α-cristobalite SiO<sub>2</sub>(101) with a single-silanol density of 4.9 nm⁻², gain peak (mostly the O-H stretch of OH bonded to Ru and Si) in the infrared difference spectrum (after less before, reacting groups only, field normal to the surface, 20 cm-1 line width) of the step O-Ru(C5H5)* + HCOOH → O-Ru(O2CH)* + CpH (earlier: RuCp2 binds at O-H and loses Cp as CpH), cell area 1.6 nm² / r2SCAN+rVV10 (remark: not checked against measurements; the product may have lower forms) / infrared intensity gained (per cell, as that of one line of the same height) 43 km/mol
H-passivated Si(100)-2×1 surface made up of H–Si–Si–H dimers, gain peak (mostly the antisymmetric C-H stretch of CH3 bonded to C) in the infrared difference spectrum (after less before, reacting groups only, field normal to the surface, 20 cm-1 line width) of the step Si-H* + Hf(NEtMe)4 → Si-NEtMe* + HfH(NEtMe)3, cell area 1.2 nm² / r2SCAN+rVV10 (remark: not checked against measurements; the product may have lower forms) / infrared intensity gained (per cell, as that of one line of the same height) 11 km/mol